DFT results

formula & case & method & remark & ΔE_seg for the most stable segregation site, bulk Ir substitutional reference (negative = attractive) [eV] \\
\hline
F at the Ir(111)/TiN(111) coincidence interface with N-terminated TiN & areal solute density 1/1.02 nm⁻², commensurate 16:13 surface cells, θ = 13.9°, ε(TiN) = 0.8%, 0.8% & r2SCAN & not checked against measurements; an idealized interface, with no sites tried inside the TiN & -3.37 \\